Simulation summary

* Fe3Al2Sn in P-3m1, trigonal: r²SCAN (remark: doubtful) elastic stiffness coefficient c11 188.2 GPa, elastic stiffness coefficient c12 91.37 GPa, elastic stiffness coefficient c13 48.77 GPa, elastic stiffness coefficient c33 270.9 GPa, elastic stiffness coefficient c44 13.26 GPa
* ZnTa3B8 in P6/mmm, hexagonal: PBEsol (remark: doubtful: the cell is unstable against strain in DFT) elastic stiffness coefficient c11 589.2 GPa, elastic stiffness coefficient c12 99.90 GPa, elastic stiffness coefficient c13 125.5 GPa, elastic stiffness coefficient c33 360.9 GPa, elastic stiffness coefficient c44 -45.41 GPa
* CuCoP in P4/nmm, tetragonal: PBEsol (remark: doubtful: the cell is unstable against strain in DFT) elastic stiffness coefficient c11 243.7 GPa, elastic stiffness coefficient c12 148.0 GPa, elastic stiffness coefficient c13 141.5 GPa, elastic stiffness coefficient c33 340.2 GPa, elastic stiffness coefficient c44 -18.26 GPa
* Mo2Cu3Ni in P-6m2: PET-OMat-S (machine-learned potential) elastic stiffness coefficient c11 228.7 GPa, elastic stiffness coefficient c12 230.8 GPa, elastic stiffness coefficient c13 93.53 GPa, elastic stiffness coefficient c33 303.2 GPa, elastic stiffness coefficient c44 59.72 GPa
* LaIn2O4I in P4/mmm, tetragonal: PBEsol (remark: doubtful: the cell is unstable against strain in DFT) elastic stiffness coefficient c11 167.7 GPa, elastic stiffness coefficient c12 76.68 GPa, elastic stiffness coefficient c13 23.22 GPa, elastic stiffness coefficient c33 76.54 GPa, elastic stiffness coefficient c44 -37.07 GPa
* Cs2SrSe2O8 in R-3m, rhombohedral: MACE-MPA-0 (machine-learned potential) elastic stiffness coefficient c11 25.37 GPa, elastic stiffness coefficient c12 42.42 GPa, elastic stiffness coefficient c13 12.55 GPa, elastic stiffness coefficient c33 27.34 GPa, elastic stiffness coefficient c44 8.13 GPa, maximum phonon frequency at Γ (simulation cell) 839.0 1/cm
* La2InGe in Fm-3m: SevenNet-0 (machine-learned potential) (remark: doubtful: the cell is unstable against strain in DFT) elastic stiffness coefficient c11 45.87 GPa, elastic stiffness coefficient c12 46.15 GPa, elastic stiffness coefficient c44 3.48 GPa
* NbCuZn2 in P4/mmm: PET-OMAD-S (machine-learned potential) elastic stiffness coefficient c11 161.6 GPa, elastic stiffness coefficient c12 85.18 GPa, elastic stiffness coefficient c13 134.4 GPa, elastic stiffness coefficient c33 142.0 GPa, elastic stiffness coefficient c44 101.8 GPa
* inverse Heusler Mn2NiGa in F-43m: PBEsol (remark: doubtful: the cell is unstable against strain in DFT) elastic stiffness coefficient c11 126.6 GPa, elastic stiffness coefficient c12 171.8 GPa, elastic stiffness coefficient c44 125.1 GPa
* Au2InZn3 in P-4m2, tetragonal: PBEsol elastic stiffness coefficient c11 114.6 GPa, elastic stiffness coefficient c12 75.67 GPa, elastic stiffness coefficient c13 85.23 GPa, elastic stiffness coefficient c33 102.5 GPa, elastic stiffness coefficient c44 -1.50 GPa, polarization-averaged intraband plasma energy 7.983 eV
* RuRh3Pt4 in P4/mmm, tetragonal: PBEsol (remark: doubtful: the cell is unstable against strain in DFT) elastic stiffness coefficient c11 283.3 GPa, elastic stiffness coefficient c12 337.9 GPa, elastic stiffness coefficient c13 190.2 GPa, elastic stiffness coefficient c33 567.5 GPa, elastic stiffness coefficient c44 175.5 GPa
* Li2BaCdSb2 in C2/m, monoclinic: PBEsol (remark: doubtful: the cell is unstable against strain in DFT) elastic stiffness coefficient c11 80.67 GPa, elastic stiffness coefficient c12 24.65 GPa, elastic stiffness coefficient c13 19.64 GPa, elastic stiffness coefficient c33 76.87 GPa, elastic stiffness coefficient c44 20.64 GPa
* BaSrBiVO6 in R3, rhombohedral: PET-OMat-S (machine-learned potential) (remark: doubtful: the cell is unstable against strain in DFT) elastic stiffness coefficient c11 141.7 GPa, elastic stiffness coefficient c12 67.05 GPa, elastic stiffness coefficient c13 28.76 GPa, elastic stiffness coefficient c33 86.13 GPa, elastic stiffness coefficient c44 3.96 GPa
* Na2TlAsSe4 in I-42m, tetragonal: PET-OMat-S (machine-learned potential) elastic stiffness coefficient c11 36.10 GPa, elastic stiffness coefficient c12 14.89 GPa, elastic stiffness coefficient c13 12.88 GPa, elastic stiffness coefficient c33 20.41 GPa, elastic stiffness coefficient c44 7.83 GPa
* NaInS2 in P3m1: PET-MAD-S 1.6 (machine-learned potential) (remark: doubtful: the cell is unstable against strain in DFT) elastic stiffness coefficient c11 86.04 GPa, elastic stiffness coefficient c12 40.22 GPa, elastic stiffness coefficient c13 25.62 GPa, elastic stiffness coefficient c33 96.86 GPa, elastic stiffness coefficient c44 -10.55 GPa
* Na2CuAsTe4 in I-42m, tetragonal: MACE-MPA-0 (machine-learned potential) elastic stiffness coefficient c11 17.38 GPa, elastic stiffness coefficient c12 15.69 GPa, elastic stiffness coefficient c13 18.05 GPa, elastic stiffness coefficient c33 38.11 GPa, elastic stiffness coefficient c44 0.24 GPa
* CsPbBiI6 in P312, trigonal: PET-MAD-S 1.6 (machine-learned potential) elastic stiffness coefficient c11 14.43 GPa, elastic stiffness coefficient c12 10.53 GPa, elastic stiffness coefficient c13 7.42 GPa, elastic stiffness coefficient c33 3.60 GPa, elastic stiffness coefficient c44 3.78 GPa
* Pb5HgSe3Te3 in P3m1: PBEsol (remark: doubtful: the cell is unstable against strain in DFT) elastic stiffness coefficient c11 36.74 GPa, elastic stiffness coefficient c12 76.36 GPa, elastic stiffness coefficient c13 40.83 GPa, elastic stiffness coefficient c33 67.86 GPa, elastic stiffness coefficient c44 -25.05 GPa
* Ba2LaTaS6 in R-3: PBEsol (remark: doubtful: the cell is unstable against strain in DFT) elastic stiffness coefficient c11 101.8 GPa, elastic stiffness coefficient c12 62.59 GPa, elastic stiffness coefficient c13 40.32 GPa, elastic stiffness coefficient c33 77.00 GPa, elastic stiffness coefficient c44 2.64 GPa
* Au3GeBi2 in I4/mmm, tetragonal: SevenNet-0 (machine-learned potential) (remark: doubtful: it relaxed to a cell whose proportions differ from the given one's by over 8%) elastic stiffness coefficient c11 64.34 GPa, elastic stiffness coefficient c12 67.72 GPa, elastic stiffness coefficient c13 71.95 GPa, elastic stiffness coefficient c33 111.2 GPa, elastic stiffness coefficient c44 -30.38 GPa
* Sr2BaBN3 in P4/mmm, tetragonal: PBEsol (remark: doubtful: the cell is unstable against strain in DFT) elastic stiffness coefficient c11 116.5 GPa, elastic stiffness coefficient c12 39.55 GPa, elastic stiffness coefficient c13 35.42 GPa, elastic stiffness coefficient c33 156.8 GPa, elastic stiffness coefficient c44 -5.44 GPa
* La3Zr2N4 in P-3m1, trigonal: PET-OMAD-S (machine-learned potential) elastic stiffness coefficient c11 195.6 GPa, elastic stiffness coefficient c12 57.47 GPa, elastic stiffness coefficient c13 -3.40 GPa, elastic stiffness coefficient c33 -9.91 GPa, elastic stiffness coefficient c44 -1.95 GPa
* CsAuCl6 in R-3, rhombohedral: PET-MAD-S 1.6 (machine-learned potential) elastic stiffness coefficient c11 14.18 GPa, elastic stiffness coefficient c12 6.82 GPa, elastic stiffness coefficient c13 4.01 GPa, elastic stiffness coefficient c33 26.29 GPa, elastic stiffness coefficient c44 0.81 GPa
* ZrPt3B in Pm-3m, cubic: optB88-vdW (remark: doubtful: the cell is unstable against strain in DFT) elastic stiffness coefficient c11 292.2 GPa, elastic stiffness coefficient c12 155.6 GPa, elastic stiffness coefficient c44 -44.36 GPa
* Be3PbS3Se in P3m1, trigonal: SevenNet-0+D3(BJ) (machine-learned potential) elastic stiffness coefficient c11 109.0 GPa, elastic stiffness coefficient c12 43.93 GPa, elastic stiffness coefficient c13 37.72 GPa, elastic stiffness coefficient c33 140.9 GPa, elastic stiffness coefficient c44 -32.91 GPa
* RhAlCu4 in P4/mmm, tetragonal: PET-OMAD-S (machine-learned potential) elastic stiffness coefficient c11 155.7 GPa, elastic stiffness coefficient c12 163.1 GPa, elastic stiffness coefficient c13 149.1 GPa, elastic stiffness coefficient c33 193.4 GPa, elastic stiffness coefficient c44 105.0 GPa
* SrZnO2 in R-3m, rhombohedral: PBEsol (remark: doubtful: the cell is unstable against strain in DFT) elastic stiffness coefficient c11 156.1 GPa, elastic stiffness coefficient c12 138.5 GPa, elastic stiffness coefficient c13 81.69 GPa, elastic stiffness coefficient c33 209.8 GPa, elastic stiffness coefficient c44 40.39 GPa
* InFBrI in R3m, rhombohedral: rVV10 (remark: doubtful: the cell is unstable against strain in DFT) elastic stiffness coefficient c11 37.94 GPa, elastic stiffness coefficient c12 79.25 GPa, elastic stiffness coefficient c13 13.95 GPa, elastic stiffness coefficient c33 34.36 GPa, elastic stiffness coefficient c44 3.61 GPa
* ReFeCo in P3m1, trigonal: r²SCAN (remark: doubtful) elastic stiffness coefficient c11 303.3 GPa, elastic stiffness coefficient c12 293.9 GPa, elastic stiffness coefficient c13 132.8 GPa, elastic stiffness coefficient c33 342.3 GPa, elastic stiffness coefficient c44 -50.98 GPa
* PtNiAl2 in Fm-3m, cubic: SevenNet-0 (machine-learned potential) elastic stiffness coefficient c11 148.2 GPa, elastic stiffness coefficient c12 153.7 GPa, elastic stiffness coefficient c44 20.27 GPa
* IrAuIn2 in Fm-3m: PET-MAD-S 1.6 (machine-learned potential) elastic stiffness coefficient c11 123.3 GPa, elastic stiffness coefficient c12 151.7 GPa, elastic stiffness coefficient c44 48.11 GPa
* TaNi in P4/mmm, tetragonal: PET-OMat-S (machine-learned potential) elastic stiffness coefficient c11 299.0 GPa, elastic stiffness coefficient c12 128.4 GPa, elastic stiffness coefficient c13 131.6 GPa, elastic stiffness coefficient c33 288.0 GPa, elastic stiffness coefficient c44 102.1 GPa